Relaxed structures from a DFT study of interstitial Ni at the Si core of the basal 90° Shockley partial in SiC (P63mc)

They can include metastable forms and reference structures, such as a clean host or a free molecule. Learned potentials proposed many of the starting structures, and made any amorphous part.

The defect in the dipole's cell (C448NiSi448, charge +2), relaxed in r2SCAN:
897
Lattice="19.5304 -20.1947 -1.4829 17.7455 20.1947 1.5496 0 0 12.3107" pbc="T T T"
C 7.01 -2.981 -0.081
Si 5.333 -2.255 -0.098
C 19.116 -17.962 -0.017
Si 20.919 -17.34 -0.023
C 15.717 -15.376 0.004
C 20.992 -15.448 -0.002
Si 17.492 -14.77 0.005
Si 22.786 -14.827 0.002
C 17.509 -12.889 0.021
C 22.817 -12.923 0.025
Si 15.743 -12.262 0.022
Si 21.047 -12.284 0.025
Si 26.39 -12.321 0.047
C 10.428 -10.416 0.026
C 15.736 -10.389 0.037
C 21.05 -10.391 0.041
Si 13.962 -9.771 0.036
Si 19.272 -9.756 0.042
Si 24.613 -9.759 0.048
C 8.645 -7.953 0.006
Si 10.417 -7.355 0.039
C 31.79 -5.295 0.047
Si 6.933 -4.854 -0.031
Si 28.137 -4.635 0.018
C 33.716 -2.805 0.021
C 28.072 -2.695 -0.034
Si 31.944 -2.183 0.004
C 26.395 -10.403 0.051
C 13.938 -7.897 0.053
C 19.245 -7.862 0.059
C 24.602 -7.845 0.059
C 29.966 -7.828 0.053
Si 15.692 -7.254 0.06
Si 21.015 -7.234 0.062
Si 26.381 -7.204 0.06
C 10.409 -5.508 0.063
C 15.64 -5.373 0.083
C 20.959 -5.342 0.078
C 26.352 -5.287 0.065
Si 12.135 -4.817 0.084
Si 17.386 -4.726 0.085
Si 22.725 -4.702 0.082
C 12.081 -2.933 0.13
C 17.273 -2.834 0.105
C 22.61 -2.805 0.103
Si 15.477 -2.217 0.119
Si 20.781 -2.19 0.103
Si 26.154 -2.12 0.068
C 15.255 -0.333 0.146
C 20.574 -0.305 0.121
Si 18.764 0.323 0.117
Si 23.992 0.362 0.132
Si 10.318 -2.408 0.157
C 25.757 -0.254 0.165
Si 13.426 0.279 0.195
C 9.896 -0.575 0.454
Ni 30.207 -0.481 0.642
C 8.309 -0.56 1.104
Si 7.889 -2.393 1.444
C 2.933 -0.319 1.423
Si 4.765 0.292 1.372
C 4.943 2.182 1.436
Si 6.784 2.765 1.442
Si 18.283 -17.312 1.531
C 23.663 -15.472 1.537
C 18.344 -15.427 1.541
Si 20.127 -14.803 1.543
Si 14.852 -14.747 1.549
Si 7.764 -7.351 1.539
C 7.777 -5.496 1.523
C 4.435 -2.877 1.453
Si 2.714 -2.215 1.459
Si 34.668 -2.184 1.549
C 34.888 -0.281 1.524
C 28.433 -0.233 1.48
Si 36.708 0.343 1.52
C 31.655 2.403 1.544
Si 28.176 3.012 1.519
Si 33.438 2.964 1.545
C 6.824 4.674 1.497
Si 10.427 10.43 1.544
C 15.796 12.313 1.536
C 21.098 12.282 1.536
Si 17.583 12.931 1.532
Si 22.87 12.885 1.537
Si 12.231 12.977 1.538
C 17.639 14.827 1.514
C 22.906 14.762 1.514
Si 14.089 15.482 1.518
Si 19.434 15.451 1.507
C 19.55 17.35 1.478
Si 17.81 17.996 1.484
C 14.862 -12.878 1.56
C 20.157 -12.908 1.561
C 25.49 -12.949 1.579
Si 13.093 -12.26 1.559
Si 18.392 -12.27 1.564
Si 23.715 -12.3 1.57
C 13.087 -10.401 1.572
C 18.389 -10.387 1.579
C 23.722 -10.396 1.584
Si 11.311 -9.802 1.568
Si 16.614 -9.757 1.58
Si 21.939 -9.758 1.584
Si 27.287 -9.76 1.593
C 11.299 -7.944 1.578
C 16.584 -7.871 1.597
C 21.92 -7.855 1.598
C 27.286 -7.83 1.597
Si 13.05 -7.294 1.593
Si 18.347 -7.241 1.601
Si 23.696 -7.222 1.601
Si 29.068 -7.189 1.589
C 13.015 -5.422 1.619
C 18.289 -5.354 1.62
C 23.653 -5.319 1.616
C 29.061 -5.245 1.579
Si 9.539 -4.917 1.603
Si 14.747 -4.75 1.626
Si 20.045 -4.716 1.622
Si 25.429 -4.669 1.618
Si 30.87 -4.638 1.572
C 19.928 -2.823 1.64
C 25.341 -2.758 1.646
C 30.894 -2.654 1.559
Si 18.118 -2.202 1.645
Si 23.471 -2.169 1.647
Si 28.869 -2.139 1.557
Si 26.621 0.429 1.647
Si 31.736 0.603 1.608
C 10.512 2.084 1.649
C 15.939 2.202 1.644
C 21.254 2.226 1.63
C 26.479 2.306 1.595
Si 12.305 2.768 1.645
Si 17.7 2.837 1.631
Si 22.988 2.874 1.624
C 12.239 4.672 1.603
C 17.616 4.726 1.604
C 22.926 4.755 1.598
C 28.187 4.853 1.552
Si 8.631 5.283 1.562
Si 14.022 5.331 1.6
Si 19.379 5.365 1.598
Si 24.666 5.425 1.588
Si 29.952 5.462 1.55
C 8.637 7.216 1.556
C 13.992 7.24 1.577
C 19.34 7.257 1.578
C 24.646 7.293 1.575
C 29.956 7.323 1.567
Si 12.205 7.861 1.569
Si 17.558 7.879 1.575
Si 22.869 7.892 1.574
Si 28.18 7.926 1.567
C 12.205 9.778 1.553
C 17.549 9.772 1.557
C 22.856 9.762 1.561
Si 15.775 10.407 1.553
Si 21.088 10.395 1.555
Si 26.395 10.381 1.565
C 9.555 -3.088 1.667
C 14.648 -2.858 1.656
Si 12.864 -2.259 1.679
C 17.919 -0.317 1.658
C 23.23 -0.286 1.689
Si 16.104 0.31 1.675
Si 21.416 0.336 1.663
C 12.576 -0.377 1.761
Si 10.705 0.185 1.892
Si 7.495 0.205 2.751
C 5.62 -0.361 2.883
Si 29.179 0.584 2.918
Si 6.933 -4.854 3.047
C 7.009 -2.981 2.996
Si 5.333 -2.255 2.979
Si 2.085 0.323 2.972
C 7.688 2.103 2.971
C 2.249 2.214 2.994
C 29.052 2.384 3.047
Si 4.067 2.826 2.984
Si 5.936 5.329 3.038
C 20.286 14.807 3.05
Si 22.069 15.42 3.045
Si 16.776 15.465 3.05
C 16.888 17.368 3.029
C 19.121 -17.964 3.066
Si 20.921 -17.34 3.058
C 15.702 -15.41 3.081
C 20.993 -15.449 3.078
Si 17.48 -14.786 3.084
Si 22.786 -14.826 3.081
C 17.504 -12.899 3.099
C 22.818 -12.923 3.104
Si 15.743 -12.262 3.103
Si 21.047 -12.284 3.104
Si 26.39 -12.321 3.125
C 10.427 -10.415 3.103
C 15.736 -10.389 3.116
C 21.051 -10.391 3.12
C 26.396 -10.403 3.13
Si 13.962 -9.772 3.115
Si 19.272 -9.756 3.122
Si 24.614 -9.758 3.126
C 8.645 -7.953 3.084
C 13.938 -7.897 3.13
C 19.245 -7.862 3.137
C 24.604 -7.843 3.138
C 29.967 -7.828 3.129
Si 10.417 -7.355 3.116
Si 15.692 -7.254 3.139
Si 21.015 -7.234 3.14
Si 26.384 -7.202 3.14
C 10.409 -5.508 3.14
C 31.794 -5.294 3.101
Si 28.151 -4.64 3.143
C 33.719 -2.798 3.084
Si 31.953 -2.134 3.083
C 32.333 -0.235 3.09
Si 34.132 0.377 3.09
C 34.24 2.264 3.08
Si 9.548 2.69 3.14
Si 25.599 2.937 3.141
Si 30.813 3.006 3.1
C 9.53 4.625 3.119
C 14.937 4.711 3.144
C 20.279 4.735 3.14
C 25.563 4.803 3.116
C 30.823 4.847 3.095
Si 11.323 5.294 3.132
Si 16.709 5.354 3.138
Si 22.031 5.379 3.133
Si 27.305 5.465 3.093
C 11.311 7.219 3.11
C 16.671 7.253 3.117
C 21.997 7.263 3.115
C 27.299 7.321 3.103
Si 9.531 7.859 3.095
Si 14.884 7.872 3.113
Si 20.219 7.882 3.113
Si 25.521 7.911 3.109
C 9.535 9.785 3.084
C 14.88 9.775 3.094
C 20.207 9.766 3.097
C 25.511 9.769 3.105
Si 13.102 10.415 3.088
Si 18.437 10.403 3.092
Si 23.737 10.384 3.097
C 13.121 12.334 3.073
C 18.455 12.3 3.073
C 23.737 12.256 3.08
Si 14.917 12.944 3.071
Si 20.233 12.916 3.071
C 14.967 14.847 3.055
C 15.639 -5.373 3.16
C 20.96 -5.342 3.157
C 26.361 -5.284 3.153
Si 12.135 -4.817 3.162
Si 17.385 -4.726 3.163
Si 22.726 -4.702 3.161
C 12.081 -2.933 3.208
C 17.272 -2.835 3.182
C 22.613 -2.806 3.182
C 28.106 -2.701 3.16
Si 10.317 -2.408 3.235
Si 15.476 -2.218 3.196
Si 20.784 -2.192 3.18
Si 26.215 -2.116 3.202
C 15.253 -0.333 3.223
C 20.58 -0.308 3.196
Si 18.768 0.322 3.193
Si 24.096 0.373 3.216
C 13.246 2.171 3.196
C 18.609 2.214 3.172
C 23.891 2.252 3.161
Si 15.019 2.818 3.178
Si 20.358 2.85 3.164
C 25.996 -0.221 3.273
Si 13.426 0.279 3.272
C 9.895 -0.574 3.532
C 8.308 -0.56 4.182
C 29.734 -0.227 4.441
C 4.435 -2.877 4.531
Si 7.888 -2.393 4.522
Si 2.715 -2.215 4.537
C 2.933 -0.319 4.503
Si 4.765 0.292 4.451
C 4.943 2.182 4.515
Si 6.784 2.765 4.52
C 18.012 19.894 4.542
Si 18.266 -17.323 4.607
C 23.663 -15.473 4.616
C 18.337 -15.436 4.619
Si 14.843 -14.762 4.624
Si 20.122 -14.807 4.62
C 14.86 -12.886 4.637
C 20.154 -12.911 4.639
Si 13.095 -12.261 4.639
Si 18.389 -12.276 4.642
Si 23.715 -12.299 4.648
Si 11.311 -9.802 4.645
Si 7.764 -7.351 4.617
C 7.776 -5.496 4.601
C 31.005 -2.764 4.631
Si 34.674 -2.186 4.625
Si 29.217 -2.097 4.604
C 34.917 -0.288 4.622
Si 36.718 0.339 4.61
Si 31.502 0.408 4.607
C 31.616 2.293 4.615
Si 33.395 2.906 4.625
Si 28.181 3.023 4.626
C 6.824 4.674 4.575
C 28.193 4.862 4.62
Si 8.631 5.284 4.64
Si 29.954 5.471 4.638
C 8.637 7.216 4.633
C 24.648 7.289 4.647
C 29.956 7.329 4.647
Si 12.205 7.861 4.647
Si 22.87 7.89 4.65
Si 28.18 7.927 4.644
C 12.205 9.778 4.629
C 17.549 9.772 4.634
C 22.857 9.761 4.638
Si 10.428 10.43 4.622
Si 15.775 10.407 4.63
Si 21.088 10.394 4.633
Si 26.395 10.381 4.643
C 15.796 12.312 4.612
C 21.098 12.281 4.614
Si 17.583 12.93 4.609
Si 22.87 12.885 4.614
Si 12.232 12.977 4.604
C 17.64 14.826 4.59
C 22.906 14.762 4.592
Si 14.09 15.489 4.588
Si 19.434 15.45 4.584
C 19.552 17.349 4.555
Si 17.814 17.996 4.562
C 25.49 -12.949 4.657
C 13.088 -10.401 4.65
C 18.388 -10.391 4.657
C 23.723 -10.394 4.662
Si 16.613 -9.758 4.658
Si 21.94 -9.757 4.662
Si 27.289 -9.758 4.672
C 11.299 -7.944 4.655
C 16.584 -7.872 4.675
C 21.922 -7.854 4.677
C 27.291 -7.828 4.676
Si 13.05 -7.294 4.671
Si 18.347 -7.241 4.679
Si 23.698 -7.219 4.679
Si 29.077 -7.192 4.674
C 13.014 -5.423 4.697
C 18.288 -5.355 4.697
C 23.655 -5.318 4.695
C 29.091 -5.259 4.667
Si 9.539 -4.917 4.681
Si 14.747 -4.75 4.704
Si 20.045 -4.716 4.699
Si 25.43 -4.662 4.698
Si 30.922 -4.673 4.653
C 9.555 -3.088 4.745
C 14.647 -2.858 4.733
C 19.927 -2.824 4.716
C 25.337 -2.754 4.728
Si 18.118 -2.202 4.721
Si 23.479 -2.168 4.722
C 17.919 -0.317 4.732
C 23.265 -0.284 4.743
Si 21.434 0.337 4.725
C 10.512 2.084 4.726
C 15.939 2.202 4.72
C 21.261 2.226 4.702
C 26.456 2.378 4.695
Si 12.305 2.768 4.723
Si 17.7 2.838 4.706
Si 22.996 2.872 4.697
C 12.239 4.672 4.68
C 17.616 4.726 4.68
C 22.929 4.753 4.671
Si 14.022 5.331 4.677
Si 19.379 5.365 4.674
Si 24.67 5.419 4.656
C 13.992 7.24 4.654
C 19.34 7.257 4.655
Si 17.558 7.879 4.652
Si 12.864 -2.259 4.756
C 12.576 -0.377 4.838
Si 16.103 0.309 4.751
Si 26.672 0.538 4.914
Si 10.705 0.185 4.97
Si 7.495 0.205 5.829
Si 28.857 0.548 5.906
C 5.62 -0.362 5.962
C 7.689 2.103 6.049
C 19.112 -17.968 6.142
Si 20.914 -17.343 6.135
Si 6.932 -4.854 6.125
C 7.009 -2.981 6.074
Si 5.332 -2.255 6.058
C 32.275 -0.265 6.131
Si 2.086 0.322 6.055
C 2.25 2.213 6.074
C 29.032 2.39 6.131
Si 4.066 2.826 6.064
Si 5.936 5.329 6.116
C 13.12 12.336 6.147
Si 14.916 12.944 6.146
Si 20.233 12.917 6.149
C 14.967 14.846 6.128
C 20.286 14.806 6.127
Si 22.069 15.42 6.123
Si 16.777 15.463 6.126
C 16.893 17.364 6.104
C 20.989 -15.451 6.155
C 15.695 -15.419 6.158
Si 17.472 -14.793 6.16
Si 22.784 -14.828 6.158
C 17.502 -12.904 6.176
C 22.816 -12.923 6.181
Si 15.741 -12.267 6.179
Si 21.045 -12.285 6.181
Si 26.39 -12.321 6.202
C 10.428 -10.415 6.18
C 15.735 -10.392 6.193
C 21.05 -10.392 6.197
C 26.397 -10.402 6.207
Si 13.962 -9.772 6.193
Si 19.271 -9.758 6.199
Si 24.617 -9.755 6.204
C 8.645 -7.953 6.161
C 13.938 -7.897 6.208
C 19.245 -7.863 6.215
C 24.611 -7.836 6.215
C 29.971 -7.834 6.211
Si 10.417 -7.355 6.194
Si 15.692 -7.255 6.216
Si 21.016 -7.233 6.218
Si 26.393 -7.19 6.216
C 10.409 -5.508 6.218
C 15.639 -5.373 6.238
C 20.96 -5.341 6.234
C 26.377 -5.262 6.226
C 31.809 -5.319 6.192
Si 12.135 -4.817 6.239
Si 17.385 -4.726 6.24
Si 22.726 -4.7 6.236
Si 28.173 -4.596 6.196
C 33.737 -2.811 6.168
C 28.172 -2.604 6.166
Si 31.975 -2.158 6.165
Si 34.07 0.357 6.152
C 18.608 2.215 6.246
C 34.222 2.246 6.157
C 23.876 2.255 6.243
Si 9.548 2.69 6.218
Si 20.357 2.85 6.237
Si 25.575 2.967 6.229
Si 30.785 2.961 6.157
C 9.531 4.625 6.197
C 14.937 4.71 6.221
C 20.279 4.735 6.214
C 25.553 4.824 6.2
C 30.821 4.825 6.167
Si 11.323 5.294 6.21
Si 16.71 5.354 6.215
Si 22.031 5.38 6.207
Si 27.303 5.465 6.171
C 11.312 7.219 6.188
C 16.672 7.253 6.194
C 21.998 7.264 6.191
C 27.299 7.322 6.179
Si 9.532 7.86 6.173
Si 14.884 7.872 6.19
Si 20.219 7.882 6.19
Si 25.52 7.911 6.184
C 9.536 9.785 6.161
C 14.88 9.775 6.171
C 20.207 9.766 6.174
C 25.511 9.769 6.181
Si 13.103 10.416 6.164
Si 18.437 10.403 6.17
Si 23.736 10.384 6.174
C 18.455 12.3 6.151
C 23.737 12.256 6.158
C 12.081 -2.933 6.286
C 17.271 -2.835 6.259
C 22.611 -2.803 6.254
Si 10.318 -2.408 6.312
Si 15.475 -2.218 6.273
Si 20.783 -2.191 6.254
Si 26.218 -2.088 6.264
C 15.253 -0.333 6.299
C 20.584 -0.306 6.259
Si 13.426 0.279 6.349
Si 18.769 0.323 6.263
Si 24.055 0.367 6.31
C 13.247 2.171 6.274
Si 15.019 2.818 6.255
C 25.86 -0.226 6.397
C 9.896 -0.574 6.61
C 8.309 -0.56 7.26
C 29.626 -0.2 7.496
Si 4.764 0.291 7.53
C 4.434 -2.877 7.609
Si 7.889 -2.393 7.6
Si 2.713 -2.215 7.616
C 2.932 -0.319 7.584
Si 31.417 0.393 7.629
C 4.943 2.182 7.593
Si 6.784 2.765 7.598
C 19.552 17.348 7.634
Si 17.814 17.994 7.641
C 18.018 19.892 7.629
Si 18.256 -17.326 7.68
C 23.662 -15.473 7.692
C 18.333 -15.438 7.696
Si 14.839 -14.767 7.697
Si 20.119 -14.809 7.696
C 14.858 -12.89 7.714
C 20.153 -12.912 7.716
C 25.489 -12.949 7.734
Si 13.094 -12.263 7.714
Si 18.387 -12.277 7.717
Si 23.715 -12.299 7.725
C 13.087 -10.402 7.727
C 18.387 -10.392 7.733
C 23.723 -10.393 7.738
Si 11.311 -9.803 7.723
Si 16.613 -9.759 7.735
Si 21.941 -9.757 7.739
Si 27.289 -9.757 7.748
C 11.299 -7.945 7.733
Si 7.764 -7.351 7.694
Si 13.05 -7.294 7.749
Si 29.075 -7.185 7.745
C 7.777 -5.496 7.678
C 29.087 -5.243 7.734
Si 30.918 -4.67 7.728
C 30.994 -2.762 7.705
Si 34.672 -2.187 7.704
Si 29.204 -2.065 7.673
C 34.888 -0.29 7.692
Si 36.696 0.337 7.685
C 31.596 2.278 7.684
Si 33.373 2.893 7.693
Si 28.169 3.018 7.687
C 6.824 4.674 7.653
C 22.923 4.758 7.749
C 28.185 4.862 7.701
Si 8.631 5.283 7.718
Si 24.66 5.435 7.735
Si 29.952 5.46 7.708
C 8.637 7.216 7.711
C 13.993 7.24 7.732
C 19.341 7.257 7.732
C 24.644 7.3 7.725
C 29.956 7.323 7.723
Si 12.206 7.861 7.724
Si 17.559 7.879 7.73
Si 22.867 7.894 7.727
Si 28.18 7.927 7.72
C 12.207 9.778 7.706
C 17.549 9.772 7.712
C 22.855 9.764 7.715
Si 10.429 10.428 7.701
Si 15.775 10.407 7.707
Si 21.087 10.396 7.71
Si 26.395 10.38 7.72
C 15.795 12.313 7.689
C 21.097 12.282 7.692
Si 17.582 12.93 7.687
Si 22.869 12.886 7.692
Si 12.239 12.967 7.689
C 17.639 14.825 7.668
C 22.905 14.762 7.67
Si 19.434 15.45 7.662
Si 14.098 15.481 7.669
C 16.584 -7.872 7.752
C 21.922 -7.853 7.753
C 27.292 -7.826 7.752
Si 18.346 -7.241 7.756
Si 23.699 -7.217 7.756
C 13.015 -5.423 7.774
C 18.288 -5.354 7.774
C 23.656 -5.316 7.77
Si 9.539 -4.918 7.758
Si 14.747 -4.75 7.781
Si 20.043 -4.715 7.775
Si 25.433 -4.658 7.77
C 9.555 -3.088 7.823
C 14.648 -2.858 7.811
C 19.925 -2.822 7.79
C 25.341 -2.756 7.792
Si 12.864 -2.259 7.834
Si 18.117 -2.201 7.797
Si 23.47 -2.165 7.794
C 17.919 -0.316 7.806
C 23.208 -0.285 7.824
Si 16.104 0.31 7.827
Si 21.407 0.337 7.804
C 10.512 2.084 7.804
C 15.939 2.203 7.797
C 21.248 2.227 7.78
C 26.435 2.383 7.772
Si 12.306 2.768 7.8
Si 17.701 2.838 7.783
Si 22.98 2.877 7.773
C 12.239 4.672 7.758
C 17.617 4.726 7.757
Si 14.022 5.331 7.755
Si 19.38 5.365 7.751
C 12.577 -0.377 7.916
Si 10.705 0.185 8.048
Si 26.605 0.538 7.993
Si 7.496 0.205 8.907
C 5.621 -0.362 9.039
Si 28.804 0.54 8.985
Si 5.333 -2.255 9.135
Si 2.079 0.322 9.132
C 7.689 2.103 9.127
Si 4.065 2.825 9.14
C 19.108 -17.966 9.217
Si 20.914 -17.342 9.21
C 20.989 -15.45 9.231
C 15.693 -15.418 9.235
Si 17.472 -14.791 9.236
Si 22.784 -14.828 9.234
C 8.645 -7.953 9.239
Si 6.933 -4.854 9.203
C 7.009 -2.981 9.152
C 33.725 -2.808 9.246
C 28.152 -2.612 9.236
Si 31.958 -2.158 9.233
C 32.222 -0.262 9.186
Si 34.032 0.358 9.212
C 2.246 2.212 9.15
C 34.21 2.244 9.231
C 29.011 2.383 9.213
Si 30.77 2.952 9.22
C 30.815 4.818 9.243
Si 5.936 5.329 9.193
Si 27.296 5.476 9.241
C 9.535 9.783 9.239
C 14.882 9.773 9.25
Si 13.105 10.412 9.244
Si 18.436 10.403 9.248
C 13.124 12.328 9.229
C 18.454 12.3 9.23
C 23.736 12.257 9.236
Si 14.918 12.942 9.227
Si 20.232 12.917 9.227
C 14.971 14.843 9.212
C 20.285 14.807 9.206
Si 22.068 15.42 9.201
Si 16.777 15.463 9.205
C 16.892 17.364 9.185
C 17.501 -12.903 9.254
C 22.816 -12.924 9.258
Si 15.74 -12.266 9.254
Si 21.046 -12.285 9.257
Si 26.39 -12.321 9.279
C 10.427 -10.416 9.259
C 15.735 -10.392 9.27
C 21.05 -10.392 9.273
C 26.397 -10.402 9.284
Si 13.962 -9.773 9.269
Si 19.271 -9.757 9.274
Si 24.616 -9.756 9.281
C 13.938 -7.898 9.286
C 19.245 -7.862 9.291
C 24.608 -7.838 9.292
C 29.969 -7.833 9.284
Si 10.417 -7.355 9.272
Si 15.692 -7.254 9.293
Si 21.015 -7.234 9.294
Si 26.391 -7.193 9.293
C 10.409 -5.508 9.296
C 15.639 -5.373 9.316
C 20.958 -5.342 9.31
C 26.372 -5.269 9.3
C 31.805 -5.321 9.268
Si 12.135 -4.817 9.317
Si 17.386 -4.726 9.317
Si 22.722 -4.702 9.311
Si 28.164 -4.598 9.266
C 17.273 -2.833 9.337
C 22.602 -2.806 9.326
Si 20.776 -2.189 9.329
Si 26.195 -2.095 9.334
C 20.564 -0.305 9.341
Si 18.76 0.323 9.343
C 18.604 2.215 9.325
C 23.857 2.258 9.317
Si 9.549 2.691 9.296
Si 15.02 2.818 9.333
Si 20.353 2.852 9.317
Si 25.549 2.986 9.294
C 9.531 4.625 9.274
C 14.938 4.71 9.299
C 20.278 4.736 9.294
C 25.544 4.838 9.273
Si 11.323 5.294 9.287
Si 16.711 5.353 9.293
Si 22.03 5.382 9.287
C 11.312 7.219 9.265
C 16.673 7.252 9.272
C 21.998 7.265 9.27
C 27.296 7.329 9.255
Si 9.532 7.859 9.251
Si 14.886 7.871 9.268
Si 20.219 7.883 9.269
Si 25.517 7.914 9.264
C 20.206 9.766 9.252
C 25.509 9.771 9.26
Si 23.735 10.385 9.252
C 12.081 -2.933 9.364
Si 10.318 -2.408 9.39
Si 15.477 -2.217 9.351
C 15.255 -0.332 9.377
Si 13.427 0.279 9.427
Si 24.002 0.366 9.376
C 13.247 2.171 9.351
C 25.79 -0.237 9.453
C 9.896 -0.575 9.687
C 8.309 -0.56 10.337
C 29.603 -0.227 10.631
Si 4.765 0.291 10.606
C 4.435 -2.877 10.686
Si 7.889 -2.393 10.677
Si 2.714 -2.215 10.693
C 2.933 -0.319 10.658
Si 31.399 0.412 10.687
C 4.943 2.182 10.67
Si 6.784 2.765 10.675
Si 28.146 3.052 10.741
C 6.824 4.674 10.73
C 17.638 14.827 10.749
C 22.905 14.762 10.748
Si 14.093 15.481 10.747
Si 19.433 15.451 10.741
C 19.549 17.35 10.713
Si 17.809 17.995 10.72
C 18.002 19.892 10.706
Si 18.271 -17.317 10.757
C 23.662 -15.473 10.769
C 18.338 -15.431 10.773
Si 14.842 -14.757 10.773
Si 20.124 -14.805 10.773
C 14.859 -12.884 10.791
C 20.155 -12.91 10.793
C 25.489 -12.949 10.811
Si 13.093 -12.261 10.791
Si 18.391 -12.272 10.793
Si 23.715 -12.299 10.802
C 13.087 -10.402 10.805
C 18.388 -10.388 10.81
C 23.722 -10.395 10.815
Si 11.311 -9.803 10.801
Si 16.613 -9.758 10.812
Si 21.939 -9.758 10.816
Si 27.288 -9.759 10.825
C 11.299 -7.944 10.811
C 16.584 -7.872 10.829
C 21.919 -7.856 10.83
C 27.288 -7.83 10.83
Si 7.764 -7.351 10.772
Si 13.05 -7.294 10.826
Si 18.347 -7.24 10.833
Si 23.694 -7.222 10.833
Si 29.072 -7.191 10.818
C 7.777 -5.496 10.756
C 23.647 -5.323 10.846
C 29.081 -5.256 10.805
Si 9.539 -4.918 10.836
Si 25.419 -4.672 10.841
Si 30.911 -4.677 10.8
C 30.982 -2.77 10.778
Si 34.656 -2.188 10.781
Si 29.172 -2.104 10.752
C 34.849 -0.286 10.768
Si 36.687 0.341 10.761
C 31.591 2.28 10.76
C 26.406 2.414 10.828
Si 33.372 2.898 10.764
C 12.239 4.672 10.835
C 17.617 4.726 10.837
C 22.923 4.758 10.83
C 28.178 4.882 10.773
Si 8.631 5.283 10.795
Si 14.022 5.331 10.833
Si 19.379 5.365 10.83
Si 24.663 5.428 10.82
Si 29.951 5.464 10.781
C 8.637 7.216 10.789
C 13.993 7.24 10.81
C 19.341 7.257 10.811
C 24.646 7.296 10.808
C 29.956 7.325 10.799
Si 12.206 7.861 10.803
Si 17.558 7.879 10.808
Si 22.868 7.893 10.807
Si 28.179 7.925 10.799
C 12.206 9.778 10.786
C 17.549 9.772 10.79
C 22.856 9.763 10.794
Si 10.428 10.428 10.776
Si 15.775 10.407 10.786
Si 21.087 10.395 10.788
Si 26.394 10.38 10.798
C 15.795 12.312 10.77
C 21.097 12.282 10.769
Si 17.582 12.931 10.766
Si 22.869 12.886 10.77
Si 12.237 12.966 10.765
C 13.015 -5.423 10.852
C 18.289 -5.354 10.852
Si 14.747 -4.749 10.859
Si 20.045 -4.715 10.854
C 9.555 -3.088 10.9
C 14.648 -2.858 10.889
C 19.928 -2.821 10.871
C 25.307 -2.773 10.852
Si 12.864 -2.259 10.912
Si 18.118 -2.201 10.877
Si 23.451 -2.167 10.866
C 17.919 -0.315 10.889
C 23.18 -0.286 10.902
Si 16.104 0.31 10.907
Si 21.392 0.336 10.884
C 10.512 2.084 10.882
C 15.939 2.202 10.876
C 21.245 2.228 10.861
Si 12.306 2.768 10.878
Si 17.7 2.837 10.863
Si 22.979 2.878 10.855
C 12.577 -0.377 10.994
Si 26.507 0.561 10.989
Si 10.706 0.185 11.125
Si 28.616 0.653 11.943
Si 7.496 0.205 11.984
C 5.621 -0.362 12.116
Si 2.083 0.323 12.204
C 7.689 2.103 12.204
C 2.247 2.213 12.226
Si 4.066 2.826 12.217
C 32.162 -0.255 12.292
Si 34.065 0.384 12.308
C 34.215 2.261 12.311
C 29.004 2.419 12.268
Si 30.774 2.963 12.287
C 30.817 4.823 12.319
Si 5.936 5.329 12.27
Si 27.301 5.467 12.33
C 11.312 7.219 12.343
C 16.672 7.253 12.35
C 21.998 7.264 12.349
C 27.298 7.322 12.339
Si 9.531 7.859 12.328
Si 14.884 7.872 12.346
Si 20.219 7.882 12.347
Si 25.519 7.911 12.345
C 9.535 9.784 12.317
C 14.88 9.775 12.328
C 20.207 9.766 12.33
C 25.511 9.769 12.338
Si 13.102 10.416 12.324
Si 18.437 10.403 12.326
Si 23.736 10.384 12.33
C 13.119 12.336 12.312
C 18.455 12.3 12.307
C 23.737 12.256 12.313
Si 14.915 12.944 12.306
Si 20.233 12.917 12.305
C 14.965 14.846 12.292
C 20.286 14.807 12.284
Si 22.069 15.42 12.278
Si 16.773 15.465 12.284
C 16.882 17.369 12.265
C 13.247 2.171 12.429
C 18.606 2.215 12.406
C 23.866 2.254 12.399
Si 9.549 2.69 12.373
Si 15.02 2.818 12.411
Si 20.355 2.851 12.398
Si 25.569 2.961 12.384
C 9.531 4.625 12.352
C 14.937 4.71 12.377
C 20.278 4.736 12.374
C 25.552 4.819 12.365
Si 11.323 5.294 12.365
Si 16.71 5.353 12.371
Si 22.03 5.38 12.367
C 18.008 19.894 13.773
